Computed values

RhSi (rhodium silicide) in Pnma, stoichiometric compound; PBEsol + transition-state theory with r²SCAN vibrations (remark: the same calculation in r2SCAN missed its lab check on diffusion in compounds; a lower path may exist); Arrhenius activation energy at 300 °C of the net-transport (not tracer) diffusivity of Rh (along b) 4.03 eV; log10 of the net-transport (not tracer) diffusivity of Rh in cm²/s at 100 °C (along b) -54.1; log10 of the net-transport (not tracer) diffusivity of Rh in cm²/s at 300 °C (along b) -35.1; log10 of the net-transport (not tracer) diffusivity of Rh in cm²/s at 400 °C (along b) -29.8